crystal, space group, case, method, remark, result
arsenic triselenide (As2Se3), "C2/m, No. 12", "substitutional Ge on the As site, Wyckoff position 4i, 6-fold coordinated by Se, average bond length 2.68 Å", HSE, -, "nearest-neighbour Ge–Se distance, charge state +1 2.36 Å; magnitude of the Ge displacement from its lattice site for defect charge +1 0.83 Å; nearest-neighbour Ge–Se distance, charge state -1 2.64 Å; magnitude of the Ge displacement from its lattice site for defect charge -1 0.08 Å"
cadmoselite (cadmium selenide), -, substitutional Ge on the Cd site, DD-RSH-CAM, this charge state isn't settled, "nearest-neighbour Ge–Se distance, charge state +2 2.39 Å; magnitude of the Ge displacement from its lattice site for defect charge +2 0.01 Å"
orthorhombic antimony selenide, "Pnma, No. 62", "substitutional Ge on the Sb site, Wyckoff position 4c, coordinated by 6 Se at an average distance of 2.95 Å", HSE, -, "nearest-neighbour Ge–Se distance, charge state +3 2.33 Å; magnitude of the Ge displacement from its lattice site for defect charge +3 0.90 Å; nearest-neighbour Ge–Se distance, charge state -1 2.57 Å; magnitude of the Ge displacement from its lattice site for defect charge -1 0.06 Å"